First-principles data

compound & symmetry & system & theory & remark & result \\
\hline
zinc-blende gallium monoarsenide & - & V$_{Ga}$-mediated Sc$_{Ga}$ diffusion, charge state -3 & RPA+ on HSE06's orbitals & this method missed its lab check & migration barrier (in all three dimensions) 2.07 eV \\
Mg2SiO4 & Cmc21 & Si on Mg's site, site 4a at 0 0.36 0.17 & DD-RSH-CAM & further charges may be stable & transition level above valence band (+2/0) 6.55 eV; transition level below conduction band (+2/0) 2.16 eV \\
3R-LaCuO$_{2}$ & - & Cu interstitial (Cu$_{i}$), in the growth that favours it most & r2SCAN with HSE06 band edges & further charges may be stable & formation energy with Fermi level at valence band top (charge +1) -0.51 eV; formation energy with Fermi level at valence band top (charge 0) 2.19 eV; formation energy with Fermi level at valence band top (charge -1) 5.00 eV \\
monoclinic zirconium(IV) oxide & P2$_{1}$/c & Ba substitutional on Zr (Ba$_{Zr}$) & HSE06 & - & metastable transition level above valence band (-1/-2) 1.44 eV; metastable transition level below conduction band (-1/-2) 3.76 eV \\
hafnium zirconate & I4$_{1}$md & (101) surface plane, top layer 2 O, then 2 O and Hf$_{3}$Zr, from the bulk band edges & r2SCAN & - & electron affinity 2.78 eV \\
TmZnSn$_{2}$ & P4/nmm & (001) surface plane, top layer 2 Sn, then Tm and, on the other side, top layer Tm, then Sn & r2SCAN & - & mean surface energy 1.00 J/m²; mean tensile surface stress averaged over directions -0.1 N/m \\
PrPdZn & P-62m & (10-10) surface plane, top layer PrPdZn, then Zn and, on the other side, top layer Zn, then Pd & r2SCAN & - & mean surface energy 1.14 J/m²; mean tensile surface stress averaged over directions 0.4 N/m \\
Zr$_{5}$C$_{4}$O & R-3m & (10-11) surface plane, top layer Zr, then O and C and, on the other side, top layer Zr, then C & r2SCAN & - & mean surface energy 2.89 J/m²; mean tensile surface stress averaged over directions -0.5 N/m \\